Calculated properties

crystal & space group & case & functional & remark & result \\
\hline
MnIrCo4 & F-43m & - & HSE06 & doubtful: the k-mesh, or the interpolation on it, may be too coarse & density of states within about 0.2 eV of the Fermi level 0.519 states/eV per atom; spin polarisation near the Fermi level -53.87 % \\
SrLaAg2Sb2 & P-3m1 & - & HSE06 & - & density of states within about 0.2 eV of the Fermi level 0.317 states/eV per atom; shear modulus (Hill average) 29.56 GPa; Young's modulus (Hill average) 74.82 GPa; elastic constant C11 116.6 GPa; elastic constant C12 41.52 GPa; elastic constant C13 34.97 GPa \\
Ta3Al5 & Cmmm & - & LDA & - & density of states within about 0.2 eV of the Fermi level 0.475 states/eV per atom \\
La2Rh4NiPdB2 & I4/mmm & -1.5% uniaxial strain along [001] & HSE06 & - & density of states within about 0.2 eV of the Fermi level 0.111 states/eV per atom; energy relative to the unstrained cell 2.355 meV/atom; uniaxial stress, positive in tension -3.407 GPa \\